Computed values

Q: What does DFT-HSE06 give for V_As near the interface of Al<sub>2</sub>O<sub>3</sub> with cation-terminated In<sub>0.5</sub>Ga<sub>0.5</sub>As(001) (In<sub>0.5</sub>Ga<sub>0.5</sub>As side of interface 1 (upper cation-terminated (001) face, against Al<sub>2</sub>O<sub>3</sub>), 4.9 Å deep, coordinated by 2 Ga + 2 In) (remark: one site in one model; this method missed its lab check)?
A: The isotropic HFCC (69Ga) of the atom with the largest spin population, charge state 0 is 1868.6 MHz.

Q: What does DFT-HSE06 give for vacant N site near the boundary between Si<sub>3</sub>N<sub>4</sub> and GaN(1-100) (1.6-Å depth into GaN relative to interface 2, bonded to 4 Ga atoms) (remark: one site in one model; this method missed its lab check)?
A: The isotropic HFCC (69Ga) of the atom with the largest spin population, charge state +2 is 193.4 MHz.